Calculated properties

Task: estimate the PBEsol result for a neutral Sr interstitial in Sr2LaNbN4 (Pmn21) (32-atom cell) (remark: doubtful).
Answer: total spin moment ms of the cell 0.214 μ_B and largest local magnetic moment (spin contribution) 0.010 μ_B

Q: What does r2SCAN+D3(BJ)-ATM give for the neutral Al vacancy (V_Al) (site 3 of 4) in In2Al4N3P3 (#156) (48-atom simulation cell) (remark: doubtful)?
A: The total spin moment ms of the cell is 0.333 μ_B and the largest local magnetic moment (spin contribution) is 0.038 μ_B.

Task: estimate the GAM result for Cu on the Zn site (Cu_Zn) (site 2 of 2) in MgZn7O8 (#119) (on 1 of 14 sublattice sites).
Answer: total spin moment ms of the cell 0.999 μ_B and largest local magnetic moment (spin contribution) 0.512 μ_B

Task: estimate the r2SCAN+rVV10 result for Pb on the Ag site (Pb_Ag) in AgCo2GaF8 (#65) (on 1 of 4 sublattice sites) (remark: not the ground state).
Answer: total spin moment ms of the cell 23 μ_B and largest local magnetic moment (spin contribution) 2.594 μ_B

Task: estimate the HSEsol result for Cr on the Nb site (Cr_Nb) in 2H-niobium diselenide (#194) (on 1 of 8 sublattice sites) (remark: doubtful: the cells may be in different spin or electronic states, so their differences needn't come from the stated change).
Answer: total spin moment ms of the cell 0.991 μ_B

Q: What does PBEsol give for Co on the Cu site (Co_Cu) (next to 2 Cu, 6 Ni and 4 Sn) in Ni3Cu3Sn2 (#47) (on 1 of 12 sublattice sites) (remark: doubtful)?
A: The total spin moment ms of the cell is 0.424 μ_B and the largest local magnetic moment (spin contribution) is 0.336 μ_B.

Q: What does r2SCAN+D3(BJ) give for the neutral P vacancy (V_P) (site 1 of 2) in Rb2P3 (#69) (30-atom simulation cell)?
A: The total spin moment ms of the cell is 1 μ_B and the largest local magnetic moment (spin contribution) is 0.145 μ_B.

Q: What does r2SCAN give for Ru on the Co site (Ru_Co) in Fe3Co4Al (#123) (on 1 of 16 sublattice sites) (remark: doubtful)?
A: The total spin moment ms of the cell is 58.58 μ_B.